Computed values

Formula, Symmetry, Method, Remark, ΔE_mix vs. Cm Zr3S4Se2 and Cm Zr3Te4Se2 [meV per atom]
Zr3Te2S2Se2, Cm, rVV10, doubtful: the cell and its end members may not have kept one structure, 9.177